Computed values

crystal; symmetry; system; theory; remark; result; expt.
Al2B3N5; C2, #5; -; GGA-PBEsol; -; energy of formation -1.19 eV per atom; -
PrYAl4; F-43m, #216; Ge dopant on an Al site (Ge_Al), 25% Ge; GGA-PBE; -; "density of states within about 0.4 eV of the Fermi level 1.255 states/eV per atom; spin polarisation near the Fermi level 63.28 %; net spin moment of the cell 2.303 μB; largest spin moment on one atom 2.012 μB"; -
Sn2Pb6Se5Te2S; Pm, #6; -; GGA-PBE; doubtful: the gap is so narrow that the bands may be inverted; mean electron mass 0.13 electron masses; -
body-centered cubic Au (001); -; 14.9 Å film; GGA-PBE; -; density of states within about 0.2 eV of the Fermi level 0.292 states/eV per atom; -
SnReS4; P-6m2; I substituting for S (next to 3 Re), 1 in 16; GGA-PBE; doubtful: it includes the strain energy of another functional's geometry; substitution energy 1.36 eV; -
SnGe7; P-43m, #215; neutral Sn monovacancy (V_Sn), 32-atom cell; RPBE; -; density of states within about 0.4 eV of the Fermi level 0.260 states/eV per atom; -
Ga3PAs2; Cm, #8; -; GGA-PBE; -; "lattice constant a 6.934 Å; lattice constant b 12.01 Å; lattice constant c 6.936 Å"; -
Y4InCu3; Im-3m, #229; -; TPSS; doubtful: it includes the strain energy of another functional's geometry; energy of mixing from YCu and YIn in the Pm-3m structure 53.28 meV/atom; -
MgSnI4Br2; -; sheet; LDA; doubtful: it includes the strain energy of another functional's geometry; energy of mixing from MgSnBr6 and MgSnI6 as such sheets 2.993 meV/atom; -
MgZn4S5 (100); Imm2, #44; 5.7 Å film; HSE06@PBE; -; electron affinity 3.11 eV; -
LaYTa2O8; C2, #5; neutral Y-on-Ta antisite (Y_Ta) (site 2 of 2), 24-atom cell, from the pure elements; LAK; doubtful: it includes the strain energy of another functional's geometry; defect formation energy 4.91 eV; -
SnPBr; Cm, #8; -; GLLB-SC; -; mean electron mass 0.43 electron masses; -
RuNiAl2; P4/mmm; neutral Al-on-Ru antisite, 32-atom cell; GGA-PBEsol; -; density of states within about 0.4 eV of the Fermi level 0.370 states/eV per atom; -
Pd3Pt5; I4/mmm, #139; -; EAM (force field); -; "shear modulus (Hill average) 64.77 GPa; Young's modulus (Hill average) 180.3 GPa; highest zone-centre vibration of the computed cell 209.7 cm⁻¹; energy of mixing from Pt and Pd in the Fm-3m structure 3.457 meV/atom; Poisson's ratio (Hill average) 0.392; longitudinal speed of sound in a polycrystal 4.485 km/s"; -
CoPd; -; (001)-oriented slab, about 9 Å thick ({311} on the underlying cubic axes), with Ir for the outermost Pd; GGA-PBEsol; -; "density of states within about 0.2 eV of the Fermi level 1.425 states/eV per atom; spin polarisation near the Fermi level -41.33 %; largest spin moment on one atom 1.811 μB"; -
RbBr (110); Pm-3m, #221; 5.6 Å film; HSE06@PBE; -; calculated smallest direct gap 4.872 eV; bulk RbBr (Fm-3m): band gap 7.7 eV (single crystal)
PdPtGe; P1; Si substituting for Ge (site 1 of 3), 1 in 9; r²SCAN; -; "lattice constant a 3.635 Å; lattice constant b 6.541 Å; lattice constant c 6.599 Å; mean distance from the doped site to its 9 nearest neighbours 2.571 Å; change in volume per atom -0.501 %"; -
HgP4 (010); P2_1/c, #14; 7.8 Å film; r²SCAN; -; electron affinity 4.45 eV; -
AlInO3; R3c, #161; Zn dopant on an In site (Zn_In), 1 in 8; GGA-PBEsol; -; substitution energy 2.34 eV; -
BaSrZrTiO6; F-43m; -; GGA-PBE; doubtful; hole mass (harmonic mean over directions) 1.246 m_e; -
SnGe3Si2N8; Pm, #6; neutral Ge monovacancy (V_Ge) (site 3 of 3), 28-atom cell, from the pure elements; PET-OMat-S (machine-learned potential); -; defect formation energy 8.49 eV; -
α-NaAlO2; R-3m; neutral Al vacancy, under +1.2% of biaxial strain in the (0001) plane (on the ordered crystal's own axes), 28-atom cell; GGA-PBE; -; "net spin moment of the cell 3 μB; largest spin moment on one atom 0.242 μB"; -
SnGe3; Fmm2, #42; -; GGA-PBEsol; -; "density 5.147 g/cm³; mean distance to the nearest neighbour 2.515 Å; lattice constant a 4.163 Å; lattice constant b 9.974 Å; lattice constant c 10.46 Å; mean distance from Ge to its 4 nearest neighbours 2.537 Å"; -
PbSi3C4; Pmm2, #25; neutral C monovacancy (V_C) (next to 2 Si), 32-atom cell; GGA-PBEsol; -; largest shift of a host atom 0.251 Å; -
Th2Ga; I4/mcm, #140; Si dopant on a Ga site (Si_Ga), 1 in 8; r²SCAN; -; "lattice constant a 7.512 Å; lattice constant c 5.889 Å; mean distance from the doped site to its 10 nearest neighbours 3.122 Å; change in volume per atom -0.197 %"; -
Al2SeS; P-3m1, #164; nanosheet, 3 layers; PBEsol+D3; -; cleavage energy 0.29 J/m²; -
CaAl2C2 (110); P2/m, #10; 5.0 Å film; RPBE; doubtful: it includes the strain energy of another functional's geometry; surface energy 0.35 J/m²; -
WMoSTe3; Pmc2_1, #26; nanosheet, 2 layers; vdW-DF-C09; doubtful; electron affinity 3.77 eV; -
vacancy-ordered double perovskite Cs2SnCl6 (111); Fm-3m, #225; 18.6 Å film; GGA-PBE; -; ionization potential 6.85 eV; -
Ba2LaNbO6 (010); C2/m, #12; 9.1 Å film; WC; -; calculated smallest direct gap 2.304 eV; -
Au2CuSn (110); P4mm, #99; 7.5 Å film; r²SCAN; -; calculated band gap 0.00 eV; -
LuScSi2O7; C2, #5; Cl dopant on an O site (Cl_O) (site 3 of 4), 1 in 21; GGA-PBEsol; doubtful; substitution energy 4.90 eV; -